Computed values

compound, case, method, remark, result
"bond-breaking step HCHO* → CH₂* + O* on oxygen-precovered molybdenum (110), 10.7 O nm⁻²", in-plane cell area 1.12 nm², harmonic transition-state theory on rev-vdW-DF2, this method missed its lab check on clean surfaces' barriers; the layer has a lower arrangement that the search missed, log10 of the forward rate constant in s⁻¹ at 200 °C 4.3; log10 of the forward rate constant in s⁻¹ at 300 °C 5.9; log10 of the forward rate constant in s⁻¹ at 400 °C 7.0
elementary step C2* → 2C* on aluminum-terminated NiAl(100), -, harmonic transition-state theory on r2SCAN+rVV10//rev-vdW-DF2, the same calculation in rev-vdW-DF2 missed its lab check on barriers; the saddle has no imaginary mode on a rigid slab, log10 of the forward rate constant in s⁻¹ at 200 °C -8.2; log10 of the forward rate constant in s⁻¹ at 300 °C -4.4; log10 of the forward rate constant in s⁻¹ at 400 °C -1.8; log10 of the backward rate constant in site⁻¹ s⁻¹ at 300 °C and unit coverages -16.7
hydrogen loss from adsorbed CH₂CNH (CH₂CNH* → CH₂CN* + H*) on the Ni/Si-terminated NiSi(010) slab with bulk axes b < a < c, -, harmonic transition-state theory on r2SCAN+rVV10//rev-vdW-DF2, the same calculation in rev-vdW-DF2 missed its lab check on barriers, log10 of the forward rate constant in s⁻¹ at 200 °C -1.5; log10 of the forward rate constant in s⁻¹ at 300 °C 1.1; log10 of the forward rate constant in s⁻¹ at 400 °C 2.8; log10 of the backward rate constant in site⁻¹ s⁻¹ at 300 °C and unit coverages 3.1; log10 of the probability of reaction per surface impingement from the gas at 300 °C 0.0
reaction Al(CH3CH(CH2)CH3)2Cl* → Al(CH3CH(CH2)CH3)Cl* + CH3CH(CH2)CH3* on Al-terminated D023-ZrAl3(110), -, harmonic transition-state theory on rev-vdW-DF2, "this method missed its lab check on barriers; no saddle, as the path falls straight to the products", log10 of the forward rate constant in s⁻¹ at 200 °C 13.0; log10 of the forward rate constant in s⁻¹ at 300 °C 13.1; log10 of the forward rate constant in s⁻¹ at 400 °C 13.0; log10 of the backward rate constant in site⁻¹ s⁻¹ at 300 °C and unit coverages 9.6; log10 of the probability of reaction per surface impingement from the gas at 300 °C 0.0
reaction chd* → cyclo[CH2CHCHCHCHCH]* + H* on Rh(111) precovered with 1.3 hfac per nm², "1.57 nm² cell, chd: 1,3-cyclohexadiene, hfac: hexafluoroacetylacetonate", harmonic transition-state theory on optB88-vdW//rev-vdW-DF2, "the same calculation in rev-vdW-DF2 missed its lab check on clean surfaces' barriers; may be too fast, as any rise to the separated fragments isn't counted", log10 of the forward rate constant in s⁻¹ at 200 °C 10.4; log10 of the forward rate constant in s⁻¹ at 300 °C 10.9; log10 of the forward rate constant in s⁻¹ at 400 °C 11.3
reaction AlCpCl* → AlCl* + (Cp)* on Al/Cu-terminated η2-CuAl(001) (axes b < c < a), -, harmonic transition-state theory on optB88-vdW//rev-vdW-DF2, the same calculation in rev-vdW-DF2 missed its lab check on barriers, log10 of the forward rate constant in s⁻¹ at 200 °C 9.3; log10 of the forward rate constant in s⁻¹ at 300 °C 9.7; log10 of the forward rate constant in s⁻¹ at 400 °C 10.1; log10 of the backward rate constant in site⁻¹ s⁻¹ at 300 °C and unit coverages 6.8
metal–ligand bond cleavage on Ir(111) (Ir(cyclo[C(CH₂)CHCHCHCH])(chd)* → Ir(chd)* + cyclo[C(CH₂)CHCHCHCH]*), "chd: 1,3-cyclohexadiene", harmonic transition-state theory on optB88-vdW//rev-vdW-DF2, "the same calculation in rev-vdW-DF2 missed its lab check on barriers; an adsorbate's ring lies on the surface, and has nearly left its metal", log10 of the forward rate constant in s⁻¹ at 200 °C 10.2; log10 of the forward rate constant in s⁻¹ at 300 °C 10.7; log10 of the forward rate constant in s⁻¹ at 400 °C 11.2
decomposition of SiH₃N(CH₃)₂* to N(CH₃)₂* + SiH₃* on C54-structured TiSi₂(111) with Si termination and a precoverage of 17.6 Ti/nm², in-plane cell area 1.36 nm², harmonic transition-state theory on r2SCAN+rVV10//rev-vdW-DF2, "the same calculation in rev-vdW-DF2 missed its lab check on clean surfaces' barriers; the program warned about an electronic state; an adsorbed state may be short-lived; it may split as it lands; may be too fast, as any rise to the separated fragments isn't counted", log10 of the forward rate constant in s⁻¹ at 200 °C 11.1; log10 of the forward rate constant in s⁻¹ at 300 °C 11.5; log10 of the forward rate constant in s⁻¹ at 400 °C 11.7
Al(C₂H₅)_ads + H_ads → Al_ads + C₂H₆_ads on aluminum-terminated Ni₂Al₃(10-11), -, harmonic transition-state theory on r2SCAN+rVV10//rev-vdW-DF2, the same calculation in rev-vdW-DF2 missed its lab check on barriers, log10 of the forward reaction rate per site in s⁻¹ at unit coverages and 200 °C -5.6; log10 of the forward reaction rate per site in s⁻¹ at unit coverages and 300 °C -2.4; log10 of the forward reaction rate per site in s⁻¹ at unit coverages and 400 °C -0.1; log10 of the backward rate constant in site⁻¹ s⁻¹ at 300 °C and unit coverages -0.7
the reaction Ru(C2H5)Cl3* + H* → RuCl3* + C2H6* on Al/Ru-terminated RuAl(110), -, harmonic transition-state theory on r2SCAN+rVV10//rev-vdW-DF2, "the same calculation in rev-vdW-DF2 missed its lab check on barriers; the saddle is only one stage's, and another may be higher; DFT didn't follow the whole path; the slab's lower magnetic state isn't used", log10 of the forward reaction rate per site in s⁻¹ at unit coverages and 200 °C 2.2; log10 of the forward reaction rate per site in s⁻¹ at unit coverages and 300 °C 4.2; log10 of the forward reaction rate per site in s⁻¹ at unit coverages and 400 °C 5.6; log10 of the backward rate constant in site⁻¹ s⁻¹ at 300 °C and unit coverages 9.4
the reaction MoO2Br2* → MoO2Br* + Br* on Si-terminated tetragonal MoSi2(112) precovered with 8.1 Cl per nm², 1.24 nm² cell, harmonic transition-state theory on optB88-vdW//rev-vdW-DF2, "the same calculation in rev-vdW-DF2 missed its lab check on clean surfaces' barriers; the surface itself rearranges; an adsorbed state may be short-lived; the layer has a lower arrangement that the search missed; the barrier may be far too high, as the path may not begin at the reactant's lowest pose; the saddle has no imaginary mode on a rigid slab; the layer rearranges into a higher form than its reference, and a lower one may exist; may include a further rebuilding of the surface; may be too fast, as any rise to the separated fragments isn't counted", log10 of the forward rate constant in s⁻¹ at 200 °C -5.3; log10 of the forward rate constant in s⁻¹ at 300 °C -2.4; log10 of the forward rate constant in s⁻¹ at 400 °C -0.4
reaction AlH3(N(CH3)3)* → AlH3* + N(CH3)3* on Al-terminated Al3Ti(110) precovered with 6.4 I per nm², in-plane cell area 1.4 nm², harmonic transition-state theory on optB88-vdW//rev-vdW-DF2, "the same calculation in rev-vdW-DF2 missed its lab check on clean surfaces' barriers; an adsorbed state may be short-lived; the layer has a lower arrangement that the search missed; only an estimate, as no saddle converged; may be too fast, as any rise to the separated fragments isn't counted", log10 of the forward rate constant in s⁻¹ at 200 °C 4.9; log10 of the forward rate constant in s⁻¹ at 300 °C 6.6; log10 of the forward rate constant in s⁻¹ at 400 °C 7.8
"breakdown of surface-bound SiCl₂N(CH₃)₂ to adsorbed N(CH₃)₂ and SiCl₂ fragments on (010)-oriented ScSi (Sc/Si surface termination, unit cell edges c < a < b)", -, harmonic transition-state theory on r2SCAN+rVV10//rev-vdW-DF2, the same calculation in rev-vdW-DF2 missed its lab check on barriers; further bonds break past the saddle, log10 of the forward rate constant in s⁻¹ at 200 °C 3.2; log10 of the forward rate constant in s⁻¹ at 300 °C 4.9; log10 of the forward rate constant in s⁻¹ at 400 °C 6.2; log10 of the backward rate constant in site⁻¹ s⁻¹ at 300 °C and unit coverages 3.0
reaction (EtCp)* → cyclo[C(CHCH3)CHCHCHCH]* + H* on Co/Si-terminated CoSi2(110), -, harmonic transition-state theory on RPBE//rev-vdW-DF2, -, log10 of the forward rate constant in s⁻¹ at 200 °C 6.2; log10 of the forward rate constant in s⁻¹ at 300 °C 7.0; log10 of the forward rate constant in s⁻¹ at 400 °C 7.6; log10 of the backward rate constant in site⁻¹ s⁻¹ at 300 °C and unit coverages 9.8
decomposition of SiH₂I₂* to SiHI₂* + H* over Co/Si-terminated CoSi(100) in the presence of preadsorbed atomic chlorine (8.5 atoms/nm²), in-plane cell area 1.17 nm², harmonic transition-state theory on RPBE//rev-vdW-DF2, "the surface itself rearranges; it may split as it lands; the layer rearranges into a higher form than its reference, and a lower one may exist; the reactant is unbound in this method, so this means little", log10 of the forward rate constant in s⁻¹ at 200 °C -20.7; log10 of the forward rate constant in s⁻¹ at 300 °C -14.9; log10 of the forward rate constant in s⁻¹ at 400 °C -10.9
splitting of surface-bound NH₃ into surface-bound NH₂ and H on the ruthenium (10-15) surface already carrying 1.8 ethylcyclopentadienyl ligands per square nanometer, in-plane cell area 1.69 nm², harmonic transition-state theory on r2SCAN+rVV10//rev-vdW-DF2, the same calculation in rev-vdW-DF2 missed its lab check on clean surfaces' barriers, log10 of the forward rate constant in s⁻¹ at 200 °C 5.6; log10 of the forward rate constant in s⁻¹ at 300 °C 6.8; log10 of the forward rate constant in s⁻¹ at 400 °C 7.7; log10 of the backward rate constant in site⁻¹ s⁻¹ at 300 °C and unit coverages -2.2